## As dangling-bond defect (two Ga back bonds) in the near-interface region of the Al$_{2}$O$_{3}$/GaAs(001) stack with As-terminated GaAs, 0.7 Å into the GaAs from interface 1, the upper As-terminated (001) face of GaAs against Al2O3, total charge 0, reaction: among the atoms of As• + NH3, a step that breaks As-As, Al-N and N-H and forms As-N, As-H and Al-N
HISS results
remark: one path at one site in one model; the dangling bond's spin starts on another atom; not checked against measurements
relative energy of the initial state (zero: separated neutral dangling bond and NH$_{3}$ gas molecule): -0.48 eV
FS energy referenced to the separated reactants, neutral dangling bond and gas-phase NH$_{3}$: 0.36 eV

## near-interface As dangling bond backed by Al, Ga and In (one each) in an Al$_{2}$O$_{3}$ on As-terminated In$_{0.5}$Ga$_{0.5}$As(001) stack, 1.1 Å into the In0.5Ga0.5As from interface 1, the upper As-terminated (001) face of In0.5Ga0.5As against Al2O3, total charge 0, reaction: among the atoms of As• + NH3, a step that breaks As-As and N-H and forms As-H and As-N
LC-ωPBE results
remark: one path at one site in one model; an end point may not be fully relaxed; not checked against measurements
relative energy of the initial state (zero: separated neutral dangling bond and NH$_{3}$ gas molecule): -0.55 eV
FS energy referenced to the separated reactants, neutral dangling bond and gas-phase NH$_{3}$: 0.08 eV

## •Si≡(Ge,O,Si) dangling bond near the interface of the HfO$_{2}$/SiO$_{2}$/Si$_{0.5}$Ge$_{0.5}$(001) stack with the Si$_{0.5}$Ge$_{0.5}$ strained to Si, 0.7 Å into the Si0.5Ge0.5 from interface 1, the upper (001) face of Si0.5Ge0.5 against SiO2, total charge 0, reaction: Si• + NH3 → Si-NH2 + H
HISS results
remark: one path at one site in one model; the molecule starts bonded to another atom; the released atom ends up bonded, not free; not checked against measurements
relative energy of the initial state (zero: separated neutral dangling bond and NH$_{3}$ gas molecule): -1.82 eV